hybrid DFT (HSE06) run on Nb₅P₈Ta₃ (#1) finished: calculated gap between filled and empty levels = 0.066 eV
hybrid DFT (HSE06) run on stannite CZGS (#121), Co_Cu, 1 in 10 finished: calculated gap between filled and empty levels = 0.928 eV, net spin moment of the cell = 2 μB, largest spin moment on one atom = 1.889 μB